| formula | symmetry | case | functional | remark | result |
|---|---|---|---|---|---|
| interstitial Ti solute atom in hydrogen-containing amorphous silicon nitride (SiN:H, 20% H) | - | net charge +1, mean of per-cell minimum-energy sites | r2SCAN meta-GGA | this method missed its lab check; the glass is a bond-switching model | first-neighbour distance of the Ti atom 1.93 Å |
| Al | Fm3̄m | substitutional Ti on the Al site at the 1/2⟨110⟩ 60° dislocation, slip vector 1/2⟨110⟩ on (111), line sense along ⟨110⟩, one defect per 8.5 Å of dislocation length | GGA-PBEsol | - | shortest interatomic distance to Ti in the bulk crystal 2.80 Å; Löwdin partial charge of Ti in bulk material 0.48 e |